## tetragonal Ti3Ru2Pt (P4/mmm)
r²SCAN+rVV10+SOC results
density of states within about 0.2 eV of the Fermi level: 0.820 states/eV per atom

## rhombohedral SrCu (R-3m), (11-20) surface, 8.5 Å film
LDA results
remark: doubtful
density of states within about 0.2 eV of the Fermi level: 0.516 states/eV per atom

## Zr2TaFe, (110) film, about 9 Å thick, with Mn for the outermost Fe
r2SCAN results
density of states within about 0.2 eV of the Fermi level: 0.928 states/eV per atom

## WRh (Pmma), (100) surface, 11.0 Å film
r2SCAN results
density of states within about 0.2 eV of the Fermi level: 0.766 states/eV per atom

## tetragonal SrZn2GeSi (I4mm), (100) surface, 6.5 Å film
r2SCAN results
remark: doubtful
density of states within about 0.2 eV of the Fermi level: 0.415 states/eV per atom

## Rh2Co, (0001) surface slab, about 13 Å thick ({111} on the underlying cubic axes)
r2SCAN results
density of states within about 0.2 eV of the Fermi level: 1.267 states/eV per atom
spin polarisation near the Fermi level: -2.32 %
largest spin moment on one atom: 2.070 μB

## rhombohedral Ir (R-3m)
HISS results
density of states within about 0.2 eV of the Fermi level: 0.713 states/eV per atom
mean Fermi velocity: 7.213 10⁵ m/s

## monoclinic Ni2Cu (C2/c), (001) surface, 10.1 Å film
HSE06 results
remark: doubtful: the cells may be in different spin or electronic states, so their differences needn't come from the stated change
density of states within about 0.2 eV of the Fermi level: 0.229 states/eV per atom
spin polarisation near the Fermi level: 7.49 %
largest spin moment on one atom: 0.973 μB

## monoclinic CuIn3 (P2_1/m)
LDA results
density of states within about 0.2 eV of the Fermi level: 0.378 states/eV per atom

## cubic NiAl12 (Im-3), (001) surface, 7.5 Å film
LDA results
remark: doubtful
density of states within about 0.2 eV of the Fermi level: 0.395 states/eV per atom

## tetragonal Pd4Te (P-42_1c), (001) surface, 8.6 Å film
HSE06 results
density of states within about 0.2 eV of the Fermi level: 0.486 states/eV per atom

## tetragonal Zr4RuRh (P4/mmm), (101) surface, 6.2 Å film
optB88-vdW results
density of states within about 0.2 eV of the Fermi level: 0.900 states/eV per atom